Calculated properties

Hf(OiPr)4 adsorbed on Si(100)-(2×1), with one Cl on each dimer atom, adsorbed as the whole molecule, 0.42 per square nanometre; r2SCAN+rVV10; net atoms-in-molecules (Bader) charge on the adsorbate: 0.01 e; adsorption-induced change in vacuum level, ΔE_vac: -0.24 eV
adsorbed CH3C(O)2CHC(CH3)O on Co(0001); rev-vdW-DF2 (remark: this method missed its lab check); E_form (ref. CH4(g), H2O(g), H2(g)): 4.53 eV
Ru (0001), bare, tetrakis(dimethylamido)hafnium adsorbed on a full inhibitor layer of butanoic acid (bound by nPrCOOH → C4H7O2* + ½ H2; 6.3 per nm²), 1.57 nm² supercell; optB88-vdW//r2SCAN+rVV10 (remark: not checked against measurements); molecular ΔE_ads (negative for binding): -0.76 eV
TiO2 in the rutile structure with Be on 1 of the Ti sites and 1 O site left vacant in 16 formula units, lowest-energy arrangement identified, zero stress, space group P1, ideal rutile cell setting with a ≤ b; PBEsol on r2SCAN+rVV10 geometries (remark: not checked against measurements; the rutile cell is partly reconstructed; the rutile cell can't hold a distortion that may lower it); average Born effective charge of Ti along the a axis: 5.68 e; site-averaged b-axis Born effective charge of titanium: 5.79 e; mean titanium Born dynamical charge along c: 6.99 e; average Born effective charge of Be along the a axis: 2.33 e; site-averaged b-axis Born effective charge of beryllium: 1.63 e; mean beryllium Born dynamical charge along c: 2.58 e
isolated Mg⁰–Sr⁰ atom pair, lowest-energy state found, separate α and β spatial orbitals; scalar-relativistic r2SCAN; net number of unpaired spins at a separation of 0.2 Å: 0.00; net number of unpaired spins at a separation of 0.25 Å: 0.00; net number of unpaired spins at a separation of 0.3 Å: 0.00; net number of unpaired spins at a separation of 0.35 Å: 0.00; net number of unpaired spins at a separation of 0.4 Å: 0.00; net number of unpaired spins at a separation of 0.45 Å: 0.00
iridium in Fm-3m, pair of substitutional titanium atoms on the Ir sublattice, supercell of 108 sites, pair distance 2.86 Å, ideal sites 2.72 Å apart, 4 shared host neighbours; PBEsol on rescaled r2SCAN geometries (remark: the same calculation in r2SCAN missed its lab check on indium's pairs in Cu and Ag; the interaction reaches far, so further shells and periodic images may matter); binding energy of the complex (positive if association is favoured): -0.460 eV
w-GaN:Sc with Sc at 50% of cation sites, (0001) film, +2% biaxial strain, one Ga24Sc24N48 SQS, lowest-barrier unconstrained switching path found, 48 f.u.; HSE06 on r2SCAN+rVV10 geometries; computed band-gap energy (at the transition state): 3.07 eV
gaseous Ru(EtCp)(CO), name: carbonyl(ethylcyclopentadienyl)ruthenium; ωB97M-V without VV10//ωB97X-D3(BJ); dipole moment: 2.21 D
dissociative (e,2e) reaction of gas-phase HCOF leading to neutral CHF and the O⁺ ion; ωB97M-V//ωB97X-D3(BJ) (remark: not checked against measurements); thermodynamic threshold (T = 0 K): 21.75 eV
interstitial oxygen impurity at the [001]-axis Σ5 (310) symmetric tilt boundary in Cu3Au-type Al3Sc, 1.89 solute atoms/nm²; DFT-r2SCAN; closest O-Al approach: 1.80 Å; closest O-Sc approach: 2.08 Å; solute-induced expansion normal to the boundary (relative to the clean boundary): 0.06 Å
Re single atom on defective free-standing 1H-MoS2 monolayer with one missing Mo atom, landing site, 80 atoms in the sheet supercell; r2SCAN+rVV10 (remark: the spin state depends on the k-mesh); energy of the highest occupied state referenced to the atom-side vacuum level: -4.59 eV; bottom empty electronic level, measured from the vacuum level on the side where the atom sits: -4.41 eV
ordered Hf0.5Zr0.5O2 in P2_1, B replacing O, ordered alloy, lattice site 2a, coordination shell Zr ×2, Hf ×1, O ×1 at avg. 2.21 Å; DFT-r2SCAN; on-site magnetic moment of B in the +2 charge state, integrated over the PAW sphere: 0.22 μB; on-site magnetic moment of B in the 0 charge state, integrated over the PAW sphere: 0.26 μB
amorphous Ga-Zn oxide (Ga:Zn = 1:5), H atom (of a hydroxyl; nearest O at 0.993 and 1.78 Å; its O has Zn at 1.92 Å (which has 4 O), Zn at 2.03 Å (4 O), Zn at 2.14 Å (4 O)) at interstitial H (charge -1; as a hydroxyl; nearest metals Zn at 2.4 Å, Zn at 2.4 Å, Zn at 2.6 Å, Zn at 2.6 Å and Zn at 2.7 Å); LAK on r2SCAN geometries (remark: such values missed their lab check, which had only other elements; a learned potential made the glass; metals trap two of the electrons, and in HSE06 such forms are almost never as stable as charge +1; includes a lasting rearrangement of the glass); ²H quadrupolar coupling constant (C_Q): 0.211 MHz; quadrupolar asymmetry parameter ηQ: 0.07
α-cristobalite SiO2(101) surface with 4.9 single silanol groups per nm², Al atom (in C4H10AlO4; bonded to 2 O, and to 2 O of the surface) of the adsorbed product of the step O-AlMe(OiPr)* + O3 → O-Al(OiPr)(OOOMe)* (earlier: AlMe2(OiPr) monomer binds at O-H and loses Me as CH4), adsorbed at a surface density of 0.61 × 10¹⁴ per cm²; r2SCAN on r2SCAN+rVV10 geometries (remark: the product may have lower forms); Bader effective charge of aluminum in the ground state: 2.48 e; atoms-in-molecules (AIM) charge on Al with the core vacancy present and its charge counted: 2.96 e; Bader electrons gained by the adsorbate upon core-hole creation (overestimates the charge transfer): 0.25
hydroxylated α-Al2O3(0001), with 15.3 bridging OH per nm², after replacing 0.7 OH per nm² by Cl, 1.37 nm² cell; RPBE//r2SCAN+rVV10; shift of the vacuum level from the unmodified surface, relative to the potential deep in the slab: 0.56 eV
the reaction CHOH* → CH* + OH* on Al/Ir-terminated IrAl(110); optB88-vdW//rev-vdW-DF2 (remark: not checked against measurements); reaction energy E_rxn, non-interacting separate adsorbates: -0.20 eV